Simulation summary

crystal & symmetry & system & theory & remark & mean lattice thermal conductivity at 300 K by the Boltzmann equation in r2SCAN, with one element's mass changed [W/(m K)] & lattice thermal conductivity in its best direction at 300 K by the Boltzmann equation in r2SCAN, with one element's mass changed [W/(m K)] & lattice thermal conductivity in its worst direction at 300 K by the Boltzmann equation in r2SCAN, with one element's mass changed [W/(m K)] & ratio of the best direction's lattice thermal conductivity to the worst's at 300 K by the Boltzmann equation in r2SCAN, with one element's mass changed & mean lattice thermal conductivity with one isotope of each element at 300 K by the Boltzmann equation in r2SCAN, with one element's mass changed [W/(m K)] & lattice thermal conductivity along a at 300 K by the Boltzmann equation in r2SCAN, with one element's mass changed [W/(m K)] \\
\hline
Y₂Sc₂Tl₂O & #139 & temperature: 300, mass of: Tl, mass: 69.7 & Boltzmann equation in r2SCAN, with Tl's mass set to 69.7 & without scattering by electrons; metallic, and in good metals electrons carry most of the heat; the lattice part leaves out scattering by electrons, so may be too high & 7.20 & 9.22 & 3.18 & 2.90 & 7.21 & 9.22 \\